DFT results

transition-state theory on rev-vdW-DF2//r2SCAN+rVV10 gives the reaction HfCp(NMe2)3 → C11H22HfN3* + H* (by C-H scission; HfCp(NMe2)3 = (cyclopentadienyl)tris(dimethylamido)hafnium) at a full inhibitor layer of butanethiol (bound by BuSH → C4H9* + S* + ½ H2; 2.7 per nm²), less one molecule per cell, on clean W(110) surface (1.48 nm² surface unit cell, gas-phase pressure of 10 Pa) (remark: not checked against measurements; an unconfirmed saddle; assumes that the H is carried off; with estimated vibrations) a log10 of the net rate per site in s⁻¹, ignoring competing reactions (150 °C) of 3.3, a log10 of the net rate per site in s⁻¹, ignoring competing reactions (250 °C) of 1.4 and a log10 of the net rate per site in s⁻¹, ignoring competing reactions (350 °C) of 0.0.

transition-state theory on HSE06-D3(BJ)//r2SCAN+rVV10 predicts that the reaction WF6 → WF5* + F* at a full inhibitor layer of bis(dimethylamino)dimethylsilane (bound by SiMe2(NMe2)2 + H* → SiC4H12N* + C2H7N; 2.1 per nm²) on amorphous SiO2 with 4.1 OH per nm² (1.45 nm² cell, gas at 10 Pa) (remark: not checked against measurements; a product has no bond to the surface, and might desorb; a surface atom is drawn up, over an unknown barrier; an unconfirmed saddle; one patch of a glass that a learned potential made; the product can fall back, so it assumes a further step that takes 1 s; the slab has a lower form; with estimated vibrations) has a log10 of the net rate per site in s⁻¹, ignoring competing reactions (250 °C) of -13.5, a log10 of the net rate per site in s⁻¹, ignoring competing reactions (400 °C) of -10.8 and a log10 of the net rate per site in s⁻¹, ignoring competing reactions (550 °C) of -9.7.

transition-state theory on HSE06-D3(BJ)//r2SCAN+rVV10 predicts that the reaction [C5HF6O2]* + Ru(EtCp)2 → EtCp* + [C5HF6O2]Ru(EtCp) (Ru(EtCp)2 = bis(ethylcyclopentadienyl)ruthenium) at a full inhibitor layer of hexafluoroacetylacetone (enol) (bound by Hhfac + NH2* → C5HO2F6* + NH3; 1.7 per nm²) on amorphous Si3N4 with 4.3 NH2 and 4.3 NH per nm² (1.16 nm² cell, gas at 10 Pa) (remark: not checked against measurements; from a constrained structure, not a true saddle; its edge-sharing tetrahedra may be unusually reactive; one patch of a glass that a learned potential made; the final products' energy is unknown; the slab has a lower form; with estimated vibrations) has a log10 of the net rate per site in s⁻¹, ignoring competing reactions (150 °C) of -59.7, a log10 of the net rate per site in s⁻¹, ignoring competing reactions (250 °C) of -48.6 and a log10 of the net rate per site in s⁻¹, ignoring competing reactions (350 °C) of -41.0.

transition-state theory on rev-vdW-DF2//r2SCAN+rVV10 predicts that the reaction MoCl5 → MoCl4* + Cl* at a full inhibitor layer of p-toluidine (bound by toluidine → C7H8N* + ½ H2; 2.0 per nm²) on bare Mo(110) (1.54 nm² cell, gas at 10 Pa) (remark: not checked against measurements; no saddle was found; the adsorbed precursor is ionized, so this holds only at about one per cell; the inhibitors move aside, over an unknown barrier; the product can fall back, so it assumes a further step that takes 1 s; the products lie above the transition state; with estimated vibrations) has a log10 of the net rate per site in s⁻¹, ignoring competing reactions (250 °C) of -3.3, a log10 of the net rate per site in s⁻¹, ignoring competing reactions (400 °C) of -2.9 and a log10 of the net rate per site in s⁻¹, ignoring competing reactions (550 °C) of -2.6.